Q: What does DFT-PBEsol give for Zn$_{3}$STe$_{2}$ [I2$_{1}$2$_{1}$2$_{1}$]?
A: The volume is 22.5 Å³ per atom.

Task: estimate the DFT-PBEsol result for MnCdSi [P4/nmm] (remark: not the ground state).
Answer: bulk modulus 119 GPa

Task: estimate the TASK result for Cd$_{3}$Mg$_{3}$Se$_{2}$Te$_{4}$ [P3m1].
Answer: hole mass (harmonic mean over directions) 0.429 m_e

Task: estimate the vdW-DF-cx result for Cd$_{2}$BaRb$_{2}$Se$_{4}$ [C2/m] (remark: doubtful: it includes the strain energy of another functional's geometry).
Answer: energy of formation -1.27 eV per atom